Calculated properties

crystal; system; functional; max. bond angle Cl-W-O [deg]; O–W–O interatomic angle [deg]
gaseous WCl4(OiPr)2; name: tetrachlorodiisopropoxotungsten; ωB97X-D3(BJ); 95; 166